DFT results

LAK ΔSCF on r²SCAN geometries gives a Ga atom (with a share of the trapped electrons; neighbours O at 1.86, 1.94 and 1.95 Å; nearest metal Ga at 2.53 Å; 1.42 Å from the defect) at an O vacancy with one H 2.6 Å away (charge -1; as H on metal; the missing O was bonded to 3 Ga; the metals nearest to the vacant site are Ga at 1.4 Å, Ga at 1.6 Å, Ga at 2.2 Å, Ga at 3.4 Å and Zn at 3.4 Å) in amorphous Ga-Zn oxide (Ga:Zn = 2:1) (remark: not checked against measurements; a learned potential made the glass; metals trap two of the electrons; without the cell's charged background, about 0.2 eV higher per unit of positive charge) a Ga 2p BE shift vs. mean Ga BE of the defect-free film of -0.49 eV.

r²SCAN-D4//ωB97X-D3(BJ) predicts that the product complex for the gas-phase protonolysis reaction WH3(O)Cl + H2 → WH4(O) + HCl (spin multiplicity 1) (remark: not checked against measurements) has a relative enthalpy ΔH at 298 K (isolated reactants taken as zero) of 121.5 kJ/mol.

PBEsol on HSE06 geometries predicts that a Mn substitutional on Ti in rutile (TiO2) (charge -2, spin 5/2, about D2h symmetry, nucleus: O with 2 Ti at 1.85 to 1.88 Å and 1 Mn at 2.11 Å, 2.11 Å from the atom with the most spin, mean of 4 alike) has an isotropic part of the ¹⁷O hyperfine tensor of -6.12 MHz, a ¹⁷O dipolar hyperfine coupling T (A∥ = a_iso + 2T) of -0.69 MHz, a ¹⁷O quadrupolar coupling constant C_Q of 1.10 MHz and a Voronoi spin population of the atom of 0.045 electrons.

r²SCAN+rVV10 gives HBr-adsorbed GaAs(110) (surface density 4.4 HBr nm⁻², no preadsorbed species) (1.35 nm^2 surface supercell) (remark: from a provisional projection) a bond-averaged H-As ICOHP for added H atoms with As coordination number 1 of -6.11 eV and a mean ICOBI per H–As bond, added H with 1 As neighbors of 0.93.

r²SCAN on HSE06 geometries gives a Zr substitutional on Hf next to a Sc substitutional on Hf in monoclinic HfO2 (#14) (charge +1, spin 1, about C1 symmetry, nucleus: O with 1 Sc at 2.16 Å and 2 Hf at 2.16 to 2.23 Å, with the most spin) (remark: in a test radical the isotropic part was over 25% off the all-electron value) an isotropic part of the ¹⁷O hyperfine tensor of -41.9 MHz and a ¹⁷O dipolar hyperfine coupling T (A∥ = a_iso + 2T) of -53.2 MHz.

DFT (r2SCAN) gives Cl occupying Al sites at the coincidence-lattice interface of IrAl(110) against Ta-terminated TaN(0001) (WC structure) (solute replacing the most compressed Al atom, one per 1.14 nm², 9:16 surface-cell coincidence, 5.9° rotation, strain on TaN -0.4% and -4.2%) (remark: not checked against measurements; an idealized interface, with no sites tried inside the TaN) a segregation energy relative to a substitutional site in bulk IrAl (negative = favorable segregation) of 0.69 eV.

LAK + Landauer transport predicts that the Si-decorated (21-31) twin boundary of hcp-Ru (replacing Ru, 3.21 solute atoms per nm²) (remark: the same calculation in r2SCAN missed its lab check on pure metals' clean boundaries; the solute changed the boundary's structure; may not be converged) has a solute-induced increase in specific grain boundary resistance of 0.215 fΩ m², a specific resistance of 0.994 fΩ m², a mean electron reflection probability of 60.1 % and a Landauer–Büttiker conductance per unit area of 0.6051 ×10¹⁵ S/m².

hybrid DFT (HSE06) predicts that a F interstitial defect next to Se on a lattice site in Si (minimum-energy configuration at every charge state) (remark: it may have changed its form) has a change in defect formation energy at -2% biaxial strain in the (001) plane, most favorable orientation, charge state +1, Fermi level at the VBM of 296 meV, a change in defect formation energy at +2% biaxial strain in the (001) plane, most favorable orientation, charge state +1, Fermi level at the VBM of -131 meV and a strain-induced shift in formation energy for the lowest-energy defect orientation, uniaxial stress along [110], +1% strain, q = +1, E_F = E_VBM of -96 meV.

optB86b-vdW on r²SCAN geometries gives a Pt substitutional on N in Ta4N5 (#87) (most stable of the symmetry-inequivalent sites) (remark: not checked against measurements) a solution energy of Pt relative to bulk Pt and N2 of 3.87 eV.

RPBE//rev-vdW-DF2 gives the reaction MoHCp(CO)3* + O* → MoH(CO)3* + cyclo[CH(O)CHCHCHCH]* on Mo(110) precovered with 11.4 O per nm² (cell cross-section 1.75 nm^2) (remark: the layer has a lower arrangement that the search missed; the barrier may be far too high, as the path may not begin at the reactant's lowest pose; only an estimate, as no saddle converged; the clean surface's cell may differ in width; the clean surface's value is doubtful) a TS energy shift, covered minus clean surface, gas-referenced of 3.31 eV.

HISS predicts that an O vacancy holding one H in amorphous In-Sn oxide (In:Sn = 1:1) (mean value over the sites) (remark: a learned potential made the glass; not checked against measurements) has a minimum one-step migration barrier of H from a metal cation to a lattice oxygen, giving OH, in the +1 charge state of 1.03 eV.

ωB97M-V//ωB97X-D3(BJ) predicts that the gas-phase dissociative ionization e⁻ + SeCl(NHtBu) → Se(NHtBu) + Cl⁺ + 2 e⁻ (remark: not checked against measurements) has an E_th (thermochemical, 0 K) of 15.53 eV.

ωB97M-V//ωB97X-D3(BJ) predicts that the reactant complex (RC) for the abstraction ScCl3(g) + GeH3(g) → ScCl2(g) + GeH3Cl(g) (spin multiplicity 2) (remark: not checked against measurements) has a relative enthalpy ΔH at 298 K (isolated reactants taken as zero) of -41.6 kJ/mol.

r²SCAN+rVV10 predicts that the reaction AsH2* + H* → AsH* + H2(g) (elimination from an adsorbed fragment; the group's H leaves with the other site's H) at two bonded surface atoms (Ge-AsH2 and Ge-H) on otherwise H-covered Si(110) (1.25 nm² cell) has a change in outward electric dipole moment per cell on forming the activated complex from the unreacted surface of -0.07 e Å, a net charge on the reacting Ge atom from Hirshfeld population analysis of the transition state of 0.05 e and a net charge on the reacting As atom from Hirshfeld population analysis of the transition state of 0.07 e.

rev-vdW-DF2//r²SCAN+rVV10 gives the reaction CoCp(CO)2 → Co(C5H5)(CO)* + CO* (dissociative adsorption) on unpassivated Pd(111) surface (periodic surface cell, 1.05 nm²) (remark: not checked against measurements; its electronic state is in doubt) an E_ads before reaction (negative = bound) of -2.46 eV and a ΔE_rxn from the separated reactants to the product of -2.99 eV.

r²SCAN on HSE06 geometries predicts that a Se substitutional on O in m-ZrO2 (charge +3, spin 1/2, on the O site with 3 Zr at a mean 2.09 Å, about C1 symmetry, nucleus: Zr with 6 O at 2.03 to 2.33 Å and 1 Se at 2.98 Å, 2.98 Å from the atom with the most spin) (remark: this charge is never the stable one) has a ⁹¹Zr nuclear quadrupole coupling constant (NQCC) of -54.7 MHz and a Voronoi spin population of the atom of 0.045 electrons.

DD-r²SCAN predicts that a Mg vacancy in MgO (spin magnetic moments of 1 and 0 μB in charge states -1 and -2, respectively) (remark: such values missed their lab check) has a structural relaxation energy of the q = -1 state from the atomic positions of the q = -2 state of 1.41 eV, a S_HR in charge state -1, from the geometry of charge state -2 of 22, an effective phonon energy at charge -1, -1/-2 configuration coordinate of 56 meV, a structural relaxation energy of the q = -2 state from the atomic positions of the q = -1 state of 1.66 eV, a S_HR in charge state -2, from the geometry of charge state -1 of 24 and an effective phonon energy at charge -2, -1/-2 configuration coordinate of 64 meV.

hybrid DFT (HSE06) predicts that a Ba substitutional on Ga in Ga7AlAs8 (#216) (ordered-alloy host, Wyckoff position 24g, coordinated by 4 As atoms (mean bond length 2.46 Å)) (remark: not checked against measurements) has an E_ZPL (electron capture, initial charge 0) of 0.81 eV, a relaxation energy E_rel (electron capture, initial charge 0) of 0.33 eV, an average vibrational quantum for electron capture by a centre of charge 0 of 16 meV, a lower bound on the Huang–Rhys factor S for electron capture in charge state 0 of 20.9, a classical barrier height E_b for radiationless electron capture at defect charge 0 of 0.17 eV and a photoluminescence peak energy for radiative recombination of a conduction-band electron with the defect in charge state 0 of 0.48 eV.

harmonic transition-state theory on RPBE//rev-vdW-DF2 gives CH3CH2OH(ads) → CH3CH2O(ads) + H(ads) on Ir(111) at a PF3 precoverage of 2.9 nm⁻² (cell cross-section 1.03 nm^2) (remark: any barrier to entering the layer is left out) a log10 of the reactive sticking probability at 300 °C, assuming no blocking by the layer of -10.7.

ωB97M-V/SMD//B3LYP-D4 predicts that the second transition state in the aqueous cleavage of the Si-O bond of Si(OSiH3)(CH3)2-OSiH3 (a cluster model of a low-k organosilicate) by HF with HCl (3 further explicit waters, etchant at 1 mol/L, its parts already together, associative path; at this point: Si-O breaks) has a Wiberg bond index of the Si–O bond to the leaving group of 0.18, an intrinsic atomic orbital partial charge on the central silicon atom of 1.72 e and a leaving O atom charge (IAO) of -0.88 e.

DFT (PBEsol) predicts that Al/Ta co-doped orthorhombic Pbcn Hf0.5Zr0.5O2 with 6.25% Al and 6.25% Ta on the cation sites (-2% biaxial strain relative to the polar phase's (001) plane, lowest-energy orientation for this phase, one Hf14Zr14Al2Ta2O64 SQS cell) (remark: not checked against measurements) has a total energy relative to the ferroelectric orthorhombic (Pca2_1) film of 12.8 meV per formula unit.

hybrid DFT (HSE06) predicts that Au on Nb's site in ferroelectric LiNbO3 (R3c) (remark: spin-orbit coupling matters here, and is left out; less sure for a partly filled d or f shell; a charge may not be stable; the host's gap is unsure) has a transition level ε(2−/3−) measured from the VBM of 3.39 eV, a transition level ε(2−/3−) measured down from the CBM of 1.74 eV, a transition level ε(3−/4−) measured from the VBM of 3.53 eV and a transition level ε(3−/4−) measured down from the CBM of 1.60 eV.

r²SCAN+rVV10 predicts that t-phase Hf0.5Zr0.5O2 (space group P42/nmc) with 6.25 cation% Sr and 6.25 cation% W (fully relaxed Hf14Zr14Sr2W2O64 supercell, one special quasi-random structure) (remark: the tetragonal cell is distorted, and is tetragonal only on average) has a mean Z* of Sr of 2.59 e, a mean Z* of Hf of 5.32 e, a mean Z* of Zr of 5.41 e, a mean Z* of W of 6.72 e and a mean Z* of O of -2.64 e.

PBEsol at r²SCAN's lattice gives an O self-interstitial next to a Mo substitutional on In in cubic In2O3 (charge 0, C1 symmetry, local vibrational mode: the highest of 6) (remark: its lab check passed, but had no case like this) an ω_harm of 766 cm⁻¹.